Calculated properties

| Compound | Symmetry | Theory | Result |
|---|---|---|---|
| IAtCl2 | P-1 | r²SCAN+D4 | hole mass (harmonic mean over directions) 1.010 m_e |
| In2O6BrCl | R3m | BLYP | hole mass (harmonic mean over directions) 2.708 m_e; shear modulus (Hill average) 5.13 GPa; Young's modulus (Hill average) 13.41 GPa; elastic constant C11 29.91 GPa; elastic constant C12 14.45 GPa |
| Rb3NaAu2Sb2 | Pm | DFT (PBEsol) | hole mass (harmonic mean over directions) 1.207 m_e; shear modulus (Hill average) 6.49 GPa; Young's modulus (Hill average) 17.42 GPa; Poisson's ratio (Hill average) 0.343; longitudinal speed of sound in a polycrystal 2.191 km/s |
| Cu4CdHgBr8 | Amm2 | SCAN+rVV10 | hole mass (harmonic mean over directions) 0.857 m_e |